{"compound": "BiTe2Br4", "space_group": "P-1", "method": "rev-vdW-DF2", "formation energy from the elements [eV atom⁻¹]": -0.65}
{"compound": "Zr₃Hf₂TiGe₂P", "space_group": "Ama2, orthorhombic", "method": "DFT (PBEsol)", "electronic DOS in a window of about ±0.4 eV centered on the Fermi energy [states/eV per atom]": 0.455, "energy relative to the Amm2 ordering with 67% unlike pairs [meV per atom]": 3.780}
{"compound": "Fe₆NO", "space_group": "R3̄, rhombohedral", "method": "PET-OMat-S (machine-learned potential)", "atomic volume [Å³ per atom]": 13.2}
{"compound": "TiNb₂Si₂", "space_group": "P4/mbm, tetragonal", "method": "r2SCAN meta-GGA", "formation energy from the elements [eV atom⁻¹]": -0.82}
{"compound": "CrNi₃", "space_group": "Pmmm, orthorhombic", "system": "(001) plane strained biaxially by +0.5%", "method": "PET-OMat-S (machine-learned potential)", "atomic volume [Å³ per atom]": 10.9}
{"compound": "L12 zirconium trialuminide", "space_group": "Pm3̄m, cubic", "method": "r2SCAN meta-GGA", "incompressibility [GPa]": 112}
{"compound": "C₇H₅AtO₂", "space_group": "P2₁, monoclinic", "method": "rVV10", "orientationally averaged effective hole mass (harmonic average) [mₑ]": 1.504, "G_VRH [GPa]": 4.16, "VRH-averaged elastic modulus E [GPa]": 11.50, "Poisson's ratio (Hill)": 0.381}
{"compound": "LaMnNP", "space_group": "P4/nmm, tetragonal", "system": "FM", "method": "HSE06 hybrid DFT", "remark": "doubtful", "atomic volume [Å³ per atom]": 14.9}
{"compound": "Zr₂Sn₂S₅Se₃", "space_group": "P3m1, trigonal", "system": "at 2 GPa", "method": "HSE06+D3", "calculated smallest valence-to-conduction band gap at the same k-point [eV]": 1.984}
{"compound": "MgGa", "space_group": "C2/m, monoclinic", "system": "uniaxial [001] strain of +0.8%", "method": "BEEF-vdW", "calculated energy band gap [eV]": 0.00}
{"compound": "La₂CrAlO₆", "space_group": "P4/mmm, tetragonal", "method": "r²SCAN+SOC", "remark": "not the ground state", "magnetization M [μB/atom]": 0.30}
{"compound": "WNi₇", "space_group": "P6̄m2, hexagonal", "method": "RPA@r²SCAN", "formation energy from the elements [eV atom⁻¹]": 0.03}